Calculations on beryllium selenate (space group I-4, No. 82) with a fit to the RPA's screening (on r2SCAN's bands) yield a screening parameter μ of 1.38 Å⁻¹.
Calculations on Sc4TiN5 (space group I4/m, No. 87) with DFT (PBEsol) yield a rigidity modulus of 178 GPa and a Young modulus of 426 GPa.
Calculations on Ti3Nb2C3N2 (space group P63mc, No. 186) with r2SCAN meta-GGA yield a relative width of the superconducting gap distribution on the Fermi surface in r2SCAN, with any spin-orbit coupling correction of 39 %, a clean-limit λL (r2SCAN, SOC-corrected where applicable) of 76 nm, a clean-limit coherence length (r2SCAN, with any SOC correction) of 66 nm, a λ × mean-squared phonon energy from r2SCAN (SOC correction included, if any) of 1026 meV² and an ω_log (r2SCAN, with any SOC correction) of 32.1 meV.
With r2SCAN meta-GGA, we obtain for KBaInTe2 (space group R3m, No. 160) a bulk modulus K of 15 GPa.
With r2SCAN+rVV10, we obtain for Li2Cd3GeTe3Se2S (space group Cm) a ρ_calc of 4.70 g/cm^3, an E_hull (compound itself excluded from the hull) of 83 meV atom⁻¹ and a cohesive energy of the solid of 2.93 eV per atom.
With r2SCAN+rVV10, we obtain for CsScP2Se6 (space group P212121) a formation energy of -0.86 eV per atom.
With Boltzmann equation in r2SCAN, we obtain for ZrNiGe (space group P-62m) a wave-like tunneling fraction of the lattice thermal conductivity at 300 K from the Boltzmann transport equation with r2SCAN of 5.34 % and a r2SCAN BTE mode-averaged phonon linewidth normalized by frequency at 300 K of 1.38 %.
With r2SCAN meta-GGA, we obtain for Lu5Zr3Co16 (space group P-43m, No. 215) a bulk modulus K of 133 GPa.
Calculations on Tb3Al (space group P63/mmc, No. 194) with r2SCAN meta-GGA yield a bulk modulus K of 53 GPa.
Calculations on Y2AgSi3 (space group P-6m2, No. 187) with r2SCAN meta-GGA yield a net magnetic moment μ of 0.00 μ_B/atom.
Calculations on NaNiF5 (space group P212121, No. 19) with HSE06 hybrid DFT yield a calculated bandgap energy of 3.40 eV.
With r2SCAN+DMFT at 600 K, we obtain for RuVO4 (space group P-421m, No. 113) (double counting: following, bands: r2scan, kelvin: 600) a sensitivity of the electrical resistivity to a factor-of-ten decrease in the assumed scattering rate of 40 % and an electronic contribution to the thermal conductivity of the paramagnetic phase at 600 K (DMFT) of 2.7 W m⁻¹ K⁻¹.